RhPtNiAl₃ (P4mm), neutral Ni vacancy (V(Ni)), 24 atoms/cell by PBEsol → density of states N(E) averaged over approximately EF ± 0.4 eV 0.382 states/eV per atom
Ti₂RuPt₅ (Pbam), neutral Ru-on-Pt antisite defect (Ru(Pt)) (site 3 of 3), 32 atoms/cell by optB88-vdW → density of states N(E) averaged over approximately EF ± 0.4 eV 0.559 states/eV per atom
TaMn3Ni12 (P4/mmm), Fe substituting for Ni (site 3 of 5), 8.33% Fe by r²SCAN → density of states N(E) averaged over approximately EF ± 0.4 eV 0.608 states/eV per atom, spin polarization near the Fermi level -26.18 %, net spin magnetic moment per cell 17.99 μB, maximum spin magnetic moment on a single atom 3.678 μB
Nb3Te (Pm-3n), Li substituting for Nb, 8.33% Li by r²SCAN → density of states N(E) averaged over approximately EF ± 0.4 eV 0.557 states/eV per atom